## non-crystalline HfO2 with 6.7 surface OH groups per square nanometer, (cyclopentadienyl)trimethoxohafnium adsorbed on a full inhibitor layer of butanethiol (bound by BuSH + OH* → C4H9S* + H2O; 3.3 per nm²), less one molecule per cell,, 1.19 nm² supercell
r2SCAN+rVV10 results
remark: one patch of a glass that a learned potential made
minimum interatomic distance between O of the adsorbed molecule and Hf of the substrate surface: 2.19 Å
minimum interatomic distance between Hf of the adsorbed molecule and O of the substrate surface: 2.18 Å
height of the precursor Hf atom above the topmost heavy atom of the undisturbed layer: -0.2 Å
net Bader charge of the adsorbed molecule: -0.01 e